Computed values

a 3-atom Mo cluster on θ-TaN(0001), with a full layer of NH in the places of the next N, lowest form found, unreacted with the surface by RPBE (remark: the same calculation in r2SCAN+rVV10 missed its lab check; rests on an intact structure that is metastable against reacting with the surface; an idealized termination) → binding energy per atom against isolated adatoms (positive if bound) 0.87 eV, energy to detach one atom as an isolated adatom 1.60 eV, energy per atom relative to the bulk metal 2.64 eV, binding energy per atom against free atoms (positive if bound) 3.01 eV
cluster of 4 Ta atoms on the clean Ti termination of TiN(111), lowest-energy structure found, unreacted with the surface by DFT (PBEsol) (remark: the same calculation in r2SCAN+rVV10 missed its lab check; includes a change of the slab's own moment; the slab's magnetism may be an artefact) → binding energy per atom against isolated adatoms (positive if bound) 1.20 eV, energy to detach one atom as an isolated adatom 1.63 eV, energy per atom relative to the bulk metal 1.11 eV, binding energy per atom against free atoms (positive if bound) 7.83 eV, energy to split into adsorbed clusters of 2 and 2 atoms 1.44 eV
platinum cluster (n = 4) on a bare AlN(10$\bar{1}$0) substrate, lowest-energy structure found, unreacted with the surface by r²SCAN+rVV10 (remark: this method missed its lab check; a larger cell may hold a lower, longer shape) → binding energy per atom against isolated adatoms (positive if bound) 0.69 eV, energy to detach one atom as an isolated adatom 1.09 eV, energy per atom relative to the bulk metal 1.19 eV, binding energy per atom against free atoms (positive if bound) 4.92 eV, energy to split into adsorbed clusters of 2 and 2 atoms 1.51 eV
6-atom Sn nucleus on H-terminated Si(111) (1 H per top Si), lowest-energy structure found, unreacted with the surface by DFT (PBEsol) (remark: the same calculation in r2SCAN+rVV10 missed its lab check; a cluster changed between flat and heaped in this method; the flat form isn't level) → binding energy per atom against isolated adatoms (positive if bound) 1.94 eV